Calculated properties

Crystal  Symmetry  Case  expt.  Functional  Remark  CBM effective mass [m₀]
ZrHf3O8  P2/m  -  -  r2SCAN  doubtful  0.97
ZnSiN2  R-3m  +3.6% shear strain between [0001] and [11-20]  -  GLLB-SC  -  0.41
MgZnGe2O6  R3  on the lattice of MgZnSn2O6  -  TASK  -  0.30
ordered Ga1.5Al0.5S3  Cm  -  -  RPBE+D3  -  0.19
Sc2In3AlN6  Fmmm  Fmmm ordering, 67% unlike pairs  -  RPBE  -  0.13
Mg2SeTe  R3m  -  -  rev-vdW-DF2  -  0.19
Ga4Se3S  P3m1  -  -  LDA  -  0.16
Ca3PCl3  Pm-3m  -  -  r2SCAN  -  0.46
InBN2  P3m1  -  -  r2SCAN  -  0.20
Ba2ZrSnO6  P4/mmm  +1% biaxial strain in the (001) plane  -  PBEsol  -  0.31
CSiO4  P-3m1  -  -  SCAN  doubtful  0.45
rutile SnO2  P42/mnm  -  electron mass = 0.3 m_e (density-of-states)  PBEsol  -  0.18
ordered Hf0.5Ti0.5O2  C2/m  ε_[010] = +1.5%, uniaxial  -  PBEsol  -  0.79
AlB2N3  Cm  -  -  mBJ  -  1.12
vacancy-ordered double perovskite Cs2TeCl6  -  uniaxial ε_[110] = -1.5%, ε_⊥ = 0  -  PBEsol  doubtful  0.60
ordered Cd0.2Mg0.8S0.6Se0.4  R3m  -  -  PBEsol  -  0.21